First-principles data

formula	space group	system	functional	result
ScInO3	Cc	-	MACE-MPA-0 (machine-learned potential)	energy of formation -2.60 eV/atom
NaAlO2	R3m	at 4.5 GPa	SevenNet-0 (machine-learned potential)	volume 10.4 Å³/atom